DFT results

Crystal  Space group  Method  Self-trapping energy of the hole polaron [eV]  Self-trapped hole (STH) level above E_v [eV]
LiSc8(NH)(NH2)3F20  P1  DFT (r2SCAN)  1.57  3.07
cubic BaZrO₃  #221  DFT (r2SCAN)  0.35  1.35
Si₂O₃  #167  DFT (r2SCAN)  0.09  1.53
CsVO₃  #57  r2SCAN+rVV10  0.62  1.49
Rb₆V₂O₇(O₂)  #4  DFT (r2SCAN)  1.18  2.47
Ga₂Al₄O₉  #165  DFT (r2SCAN)  0.81  2.27
Sr4Ga6O12(O2)  R3  DFT (r2SCAN)  1.59  3.17
Rb₉Ca₅GaBr₁₀F₁₀  #79  r2SCAN+rVV10  1.31  2.62
K6Na3Al3H4F14  Immm  DFT (r2SCAN)  0.98  3.16
InSnF₅  #13  r2SCAN+rVV10  1.06  2.65
CsTeO₃F  #14  r2SCAN+rVV10  1.21  2.63
Dy₁₅SbO₂₄  #146  DFT (r2SCAN)  1.10  2.24